Computed values

When the etch step (*O)2SiF(OH) + HF(g) + NH3(g) → (*O)SiF2(OH) + *OH + NH3(g) (HF breaking the Si-O back bond, with NH3 as the proton's relay) on hydroxylated α-quartz SiO2(0001) with 9.7 geminal silanols per nm² (1.44 nm² cell) is calculated with RPBE//r2SCAN+rVV10 (remark: r2SCAN+rVV10 missed its lab check on barriers), the activation barrier from the start of the path is 1.73 eV, the energy of the TS referenced to the separated reactants is 0.86 eV, the reverse activation barrier relative to an intermediate is 0.56 eV and the Ea,overall (largest rise from any state to a later one, incl. desorption) is 1.73 eV.